Calculations on orthorhombic BaAgGa$_{2}$ (space group Cmcm, #63) with r2SCAN yield a formation energy of -0.37 eV/atom.